1. CuAl2-type NiZr2: PBEsol ω_log 13.4 meV, London penetration depth λ_L in the clean limit 76 nm, clean-limit coherence length 39 nm, Fermi-surface variation of the superconducting energy gap Δ 51 %, electron–phonon coupling constant times mean square phonon energy 199 meV²
2. tetragonal Ru2LaSi2 [I4/mmm]: PBEsol ω_log 19.1 meV, electron–phonon coupling constant times mean square phonon energy 159 meV²
3. cubic Al2CuLi [Fm-3m]: PBEsol ω_log 16.4 meV, electron–phonon coupling constant times mean square phonon energy 159 meV²
4. hexagonal AlSrSi [P-6m2]: PBEsol ω_log 12.9 meV, London penetration depth λ_L in the clean limit 65 nm, clean-limit coherence length 100 nm, Fermi-surface variation of the superconducting energy gap Δ 55 %, electron–phonon coupling constant times mean square phonon energy 221 meV²